lithium chromium oxide (Li5Cr6O12) (C2/c) / r2SCAN+U / bulk modulus B: 137 GPa
Cs2O7Se2 (P21) / r²SCAN / bulk modulus B: 18 GPa
boron monoselenide (R-3m) / r2SCAN+rVV10 / bulk modulus B: 51 GPa
Fe-Co-Al compound Fe5Co2Al7 (C2/m) / r²SCAN / bulk modulus B: 147 GPa
CdAlSbTe (R3m) / r2SCAN+rVV10 / bulk modulus B: 49 GPa
Mn-Fe-Ru compound MnFe2Ru (P4/mmm) / r²SCAN / bulk modulus B: 167 GPa
manganese carbide (Mn4C) (Pm-3m) / r²SCAN / bulk modulus B: 102 GPa
HgAs4 (P21/c) / r2SCAN+rVV10 / bulk modulus B: 34 GPa
barium lanthanum tantalum oxide (Ba2LaTaO6) (Fm-3m) / r²SCAN / bulk modulus B: 136 GPa
Cr2GeNiO6 (Pnma) / r2SCAN+U / bulk modulus B: 158 GPa
rock-salt lead(II) selenide / r²SCAN / bulk modulus B: 52 GPa [experimental value: bulk modulus = 48.5 GPa]
zirconium nitride (Zr3N) (P-31m) / r²SCAN / bulk modulus B: 129 GPa
CdZn2TeSe2 (Cc) / r2SCAN+rVV10 / bulk modulus B: 58 GPa
B7BrCr3O13 (F-43c) / r²SCAN / bulk modulus B: 170 GPa
calcium titanium oxide (Ca2Ti5O12) (P-1) / r²SCAN / bulk modulus B: 167 GPa
cadmium molybdenum nitride (CdMoN2) (P63/mmc) / r²SCAN / bulk modulus B: 226 GPa
B2Co5Si (I4/mcm) / r²SCAN / bulk modulus B: 247 GPa
manganese bismuth arsenide (Mn2BiAs) (Pnma) / r²SCAN / bulk modulus B: 51 GPa
zinc chromium titanium nitride (ZnCr2TiN2) (P63/mmc) / r²SCAN / bulk modulus B: 164 GPa
ScB4 (P4/mbm) / r²SCAN / bulk modulus B: 183 GPa
perovskite sodium antimonate (Pnma) / r²SCAN / bulk modulus B: 150 GPa
cerium rhenium nitride (Ce2ReN3) (Immm) / r²SCAN / bulk modulus B: 204 GPa
beryllium phosphorus nitride (I-4) / r²SCAN / bulk modulus B: 191 GPa
Sr3Pm3TlSnN2 (R-3m) / r2SCAN+rVV10 / bulk modulus B: 65 GPa
NaMgSb (F-43m) / r²SCAN / bulk modulus B: 35 GPa
Mn3B (Pnma) / r²SCAN / bulk modulus B: 104 GPa
lithium manganese gallium telluride (Li2Mn2GaTe5) (P21) / r²SCAN / bulk modulus B: 30 GPa
lanthanum manganese nitride (La2MnN3) (Immm) / r²SCAN / bulk modulus B: 148 GPa
Fe3O5 (C2/c) / r2SCAN+U / bulk modulus B: 186 GPa
zinc osmium oxide (ZnOs2O6) (P42/mnm) / r²SCAN / bulk modulus B: 228 GPa
Mn7Al19 (P-3m1) / r²SCAN / bulk modulus B: 98 GPa
Mn-Co-Al compound Mn3Co4Al (Im-3m) / r²SCAN / bulk modulus B: 202 GPa